| compound | symmetry | theory | DOS within ~0.2 eV of EF [states/eV per atom] |
|---|---|---|---|
| strontium superoxide (SrO4) | P2/m | r2SCAN-L | 1.261 |